DFT results

[PBE0@PBE] WMoTe4 (tungsten molybdenum telluride), two-dimensional structure: calculated E_gap = 2.21 eV
[HSE06@PBE] CdAl2S4 (cadmium thioaluminate) (Fd-3m, no. 227), at the lattice parameters of CdAl2Se4: calculated E_gap = 2.33 eV; vs experiment: unstrained CdAl2S4 (tetragonal, I-4): band gap = 4.2 eV (approximate)